Computed values

With hybrid DFT (HSE06), we obtain for a 2D form of ordered Ge₀.₂₅Sn₀.₇₅O (remark: doubtful) an electron affinity of 2.57 eV.
With rev-vdW-DF2, we obtain for AlB₃As₄ [Pmm2, #25] a volume of 19.8 Å³/atom.
Calculations on ordered WGe₀.₅Si₁.₅ [Amm2, #38] ([100] axis strained uniaxially by -1%) with DFT-PBE (remark: doubtful: the k-mesh, or the interpolation on it, may be too coarse) yield a density of states within about 0.2 eV of the Fermi level of 0.132 states/eV per atom.
With DFT (LDA), we obtain for Ba4TeSe3 [Pm-3m] a bulk modulus of 42 GPa.